Computed values

Al2GaInSb4 [P-4m2]
functional: DFT-r2SCAN
C13: 36.70 GPa
C33: 78.23 GPa
C44: 37.55 GPa
Hill-averaged Poisson ratio: 0.254
estimated Vickers hardness (empirical correlation): 4.493 GPa
longitudinal sound velocity v_l (polycrystalline): 4.287 km s⁻¹

IrCsS2 [R-3m]
functional: DFT-PBEsol
C13: 43.22 GPa
C33: 99.61 GPa
C44: 40.55 GPa
Hill-averaged Poisson ratio: 0.257
longitudinal sound velocity v_l (polycrystalline): 4.295 km s⁻¹
transverse acoustic velocity v_T in polycrystalline form: 2.458 km s⁻¹

BaTa2Se6 [P-31m]
functional: HSE12s
C13: 23.29 GPa
C33: 30.43 GPa
C44: 9.59 GPa
Hill-averaged Poisson ratio: 0.367
longitudinal sound velocity v_l (polycrystalline): 2.868 km s⁻¹
transverse acoustic velocity v_T in polycrystalline form: 1.314 km s⁻¹

GaIn3Sb4 [P-4m2]
functional: HSEsol
C13: 38.32 GPa
C33: 75.62 GPa
C44: 34.30 GPa
Hill-averaged Poisson ratio: 0.275
estimated Vickers hardness (empirical correlation): 4.038 GPa
longitudinal sound velocity v_l (polycrystalline): 3.862 km s⁻¹

Cu3Zr2Si [R-3m]
functional: DFT-PBEsol
C13: 99.66 GPa
C33: 244.4 GPa
C44: 76.41 GPa
largest atomic spin magnetic moment: 0.492 μ_B
ħω_p (directional average): 3.575 eV
ab-plane unscreened plasma frequency: 3.255 eV

SrRaSe2 [R-3m]
functional: SOGGA
C13: 30.86 GPa
C33: 65.52 GPa
C44: 33.58 GPa
Hill-averaged Poisson ratio: 0.260
longitudinal sound velocity v_l (polycrystalline): 3.538 km s⁻¹
transverse acoustic velocity v_T in polycrystalline form: 2.016 km s⁻¹

CuIr2Ta [I4/mmm]
functional: DFT-PBEsol
C13: 259.8 GPa
C33: 388.6 GPa
C44: 156.2 GPa
ħω_p (directional average): 5.732 eV
ab-plane unscreened plasma frequency: 4.859 eV
intraband plasma energy for polarisation parallel to the c axis: 7.165 eV

SnPb2CaTe4 [P4/mmm]
functional: DFT-HSE06
C13: 7.97 GPa
C33: 108.4 GPa
C44: 15.28 GPa
Hill-averaged Poisson ratio: 0.243
longitudinal sound velocity v_l (polycrystalline): 3.384 km s⁻¹
transverse acoustic velocity v_T in polycrystalline form: 1.973 km s⁻¹

Ga3InSc2N6 [P-3m1]
functional: DFT-PBEsol
C13: 101.0 GPa
C33: 423.9 GPa
C44: 92.24 GPa
Hill-averaged Poisson ratio: 0.287
longitudinal sound velocity v_l (polycrystalline): 7.338 km s⁻¹
transverse acoustic velocity v_T in polycrystalline form: 4.009 km s⁻¹

SnAl2ZnN4 [I-4]
functional: DFT-PBEsol
C13: 140.5 GPa
C33: 240.3 GPa
C44: 134.9 GPa
Hill-averaged Poisson ratio: 0.278
longitudinal sound velocity v_l (polycrystalline): 7.595 km s⁻¹
transverse acoustic velocity v_T in polycrystalline form: 4.212 km s⁻¹

GaCuPdBa [R3m]
functional: DFT-PBEsol
C13: 26.81 GPa
C33: 84.44 GPa
C44: 10.78 GPa
ħω_p (directional average): 5.200 eV
ab-plane unscreened plasma frequency: 6.061 eV
ρ_0λ averaged over transport directions: 12.39 10⁻¹⁶ Ω m²

CuHf [P4/nmm]
functional: HISS
C13: 102.4 GPa
C33: 194.6 GPa
C44: 66.08 GPa
Hill-averaged Poisson ratio: 0.289
longitudinal sound velocity v_l (polycrystalline): 4.270 km s⁻¹
transverse acoustic velocity v_T in polycrystalline form: 2.328 km s⁻¹

PdPtAuTa [I-4m2]
functional: DFT-PBEsol
C13: 209.5 GPa
C33: 337.7 GPa
C44: 118.6 GPa
ħω_p (directional average): 3.753 eV
ab-plane unscreened plasma frequency: 4.199 eV
intraband plasma energy for polarisation parallel to the c axis: 2.643 eV

CaCdTe2 [P4/mmm]
functional: DFT-PBEsol
C13: 24.79 GPa
C33: 87.46 GPa
C44: 13.46 GPa
Hill-averaged Poisson ratio: 0.305
longitudinal sound velocity v_l (polycrystalline): 3.573 km s⁻¹
transverse acoustic velocity v_T in polycrystalline form: 1.893 km s⁻¹

SnKAs [P3m1]
functional: DFT (LDA)
C13: 18.05 GPa
C33: 41.69 GPa
C44: 15.82 GPa
Hill-averaged Poisson ratio: 0.264
longitudinal sound velocity v_l (polycrystalline): 3.565 km s⁻¹
transverse acoustic velocity v_T in polycrystalline form: 2.018 km s⁻¹

InNi3 [I4/mmm]
functional: DFT-PBEsol
C13: 167.2 GPa
C33: 207.5 GPa
C44: 93.72 GPa
ħω_p (directional average): 4.307 eV
ab-plane unscreened plasma frequency: 3.919 eV
intraband plasma energy for polarisation parallel to the c axis: 4.993 eV